When B₆N₅As (R32) is calculated with rVV10, the hole effective mass (harmonic mean over directions) is 0.432 m₀.
When InAl2P3 (Pmm2) (-3.6% biaxial strain in the (010) plane, other dimensions held) is calculated with HSE06@PBE, the calculated smallest direct gap is 1.881 eV.
We ran PBE on GdYO2 (R3m) and found that its total magnetic moment per atom is 2.11 μB per atom.
We ran PBE+D3(BJ) on Pd₂HfTe₄Se₂ (P3m1) (-0.8% biaxial strain in the (0001) plane) and found that its lattice parameter a is 3.863 Å, its unit-cell edge length c is 16.50 Å, its theoretical density is 8.253 g/cm3, its mean NN distance is 2.683 Å, its minimum first-shell coordination distance d_min of Hf is 2.864 Å and its longest center-to-vertex distance in the Hf coordination polyhedron is 2.869 Å.
When manganese selenide (MnSe) (I4̄m2) (-3.6% biaxial strain in the (110) plane) is calculated with PBE, the strain component in the direction normal to (110) is 4.851 %.
When NbTa₂Te₆ (Cm) (+0.75% biaxial strain in the (100) plane) is calculated with PBE+D3(BJ), the N(E) within ~0.2 eV of EF is 0.389 states/eV per atom, the strain energy is 0.705 meV atom⁻¹ and the ⟨σ∥⟩ (tension positive) is 0.583 GPa.
When BaFCl (P4/nmm) is calculated with HSE06@PBE, the calculated smallest direct gap is 6.815 eV.
We ran PBEsol on Ni₂PCl (P3m1) and found that its V/N is 14.7 Å³/atom.